Crystal & Space group & Case & Method & Result \\
\hline
PtOF$_2$ & Pca2$_1$ & nitrogen-for-oxygen substitution (NO) & DD-RSH-CAM & (+/0) charge transition level above the VBM 0.22 eV; (+/0) charge transition level below the CBM 3.39 eV \\
olivine-type calcium thiosilicate & - & excess electron self-trapped as a small polaron & r²SCAN & trapping energy 0.03 eV; depth of the level below the bottom of the conduction band 0.62 eV; lattice distortion energy 0.59 eV \\
clinopyroxene CaMgGe$_2$O$_6$ & - & lithium-for-calcium substitution (LiCa) & r²SCAN with HSE06 band edges & luminescence band width at 300 K for capture of an electron by the defect with charge 0 0.72 eV \\
cubic yttria & Ia$\bar{3}$ & hydrogen interstitial defect (H$_\text{i}$) & HSE06 & metastable (+/0) charge transition level above the VBM 5.18 eV; metastable (+/0) charge transition level below the CBM 0.47 eV; metastable (0/−) charge transition level above the VBM 1.79 eV; metastable (0/−) charge transition level below the CBM 3.86 eV \\
CuPt-ordered GaAs$_{0.5}$P$_{0.5}$ & - & arsenic-on-gallium antisite defect (AsGa), Wyckoff position 3a at (0, 0, 0), chemical potentials most favourable to the defect & r²SCAN with HSE06 band edges & defect formation energy of the +2 charge state for E$_F$ at the valence band edge 0.34 eV; defect formation energy of the +1 charge state for E$_F$ at the valence band edge 0.94 eV; defect formation energy of the 0 charge state for E$_F$ at the valence band edge 1.91 eV; defect formation energy of the -1 charge state for E$_F$ at the valence band edge 3.73 eV; defect formation energy of the -2 charge state for E$_F$ at the valence band edge 5.68 eV; defect formation energy of the -3 charge state for E$_F$ at the valence band edge 7.98 eV \\
NaCa2IO6 & P21/c & (011) surface, ending in half a plane of Na over O & r²SCAN & occupied surface-state energy referenced to the valence band top 0.30 eV; isotropic part of the surface stress tensor (positive for tension) 0.1 N/m \\
K$_2$NaTlF$_6$(100) surface & Fm$\bar{3}$m & terminated by a half-occupied layer of K$_2$F$_2$, with NaTlF$_4$ beneath, from the bulk band edges & r²SCAN & ionisation energy 7.3 eV \\
InVF$_4$(100) surface & C2/c & terminated by a half-occupied layer of In, with F beneath, from the bulk band edges & r²SCAN+U & EA 3.8 eV \\